Computed values

Q: What does DFT-r2SCAN give for LuInSb2O8 (Cm)?
A: The E_form is -2.03 eV/atom.

Task: estimate the DFT-r2SCAN result for K2CaBr4 (C2/m).
Answer: E_form -2.23 eV/atom

Q: What does MS2 give for PbSn3Se4 (Cmmm) (remark: doubtful: it includes the strain energy of another functional's geometry)?
A: The E_form is -0.43 eV/atom.

Q: What does DFT-HSE06 give for MgPtRhIn (F-43m)?
A: The E_form is -0.80 eV/atom.

Q: What does r2SCAN+SOC give for Ca4Sn2SeS7 (Pm)?
A: The E_form is -1.60 eV/atom.

Q: What does PET-MAD-S 1.6 (machine-learned potential) give for Au2CdSnS3Se (Cm)?
A: The E_form is -0.32 eV/atom.

Task: estimate the MACE-MPA-0 (machine-learned potential) result for Cu3VS3Se (R3m).
Answer: E_form -0.58 eV/atom

Task: estimate the N12 result for EuCoGe3 (I4mm).
Answer: E_form -0.61 eV/atom

Q: What does PET-MAD-S 1.6 (machine-learned potential) give for Mg2Zn3Se2Te3 (R3m)?
A: The E_form is -0.89 eV/atom.

Q: What does DFT-PBEsol give for Zr2SnSe5Te (Cm) (remark: doubtful: it includes the strain energy of another functional's geometry)?
A: The E_form is -0.92 eV/atom.

Q: What does PET-OMAD-S (machine-learned potential) give for NaCaTeI (R3m)?
A: The E_form is -1.44 eV/atom.

Q: What does revTPSS give for NiCo2SiGe (P-6m2)?
A: The E_form is -0.32 eV/atom.

Q: What does AM05 give for Ba2HfS4 (I4/mmm)?
A: The E_form is -1.90 eV/atom.

Task: estimate the revTPSS result for CaLa2GeN (P4/mmm) (remark: doubtful: it includes the strain energy of another functional's geometry).
Answer: E_form -0.95 eV/atom

Q: What does PET-OMat-S+D3(BJ) (machine-learned potential) give for SrCaMgP2 (Cmc21)?
A: The E_form is -1.12 eV/atom.

Task: estimate the DFT-PBEsol result for In3Al2P4Sb (R3m).
Answer: E_form -0.24 eV/atom